Calculated properties

According to PBEsol, HfNNb2 (space group P4/nmm) has an elastic constant C33 of 327.8 GPa, an elastic constant C44 of 51.16 GPa, a Poisson's ratio (Hill average) of 0.360, a longitudinal speed of sound in a polycrystal of 5.277 km/s, a transverse speed of sound in a polycrystal of 2.467 km/s and an elastic Debye temperature of 337.2 K. According to DD-RSH-CAM, As2Ga2MgO7 (space group R32) has a calculated smallest direct gap of 6.896 eV. According to LDA, Al3AsGaP3 (space group Pmm2) has a volume of 20.6 Å³ per atom. At the r2SCAN level, palmierite-type Ba3Nb2O8 (-3% biaxial strain in the (10-10) plane, other dimensions held) (remark: without LO-TO splitting) shows a highest zone-center phonon of 894 cm⁻¹. At the SOGGA level, AlC4TaTi6 (space group P-6m2) shows a volume of 12.5 Å³ per atom. According to r2SCAN, Cd2CsP2Rb (space group P4mm) has a volume of 29.0 Å³ per atom. According to r2SCAN, AgSe2Tl (space group R-3m) (+2.4% biaxial strain in the (11-20) plane) has a lowest optical phonon at the zone centre (negative if imaginary) of 29.70 cm⁻¹. At the HSE06 level, NaZnAs (space group P63/mmc) shows a calculated smallest direct gap of 1.318 eV.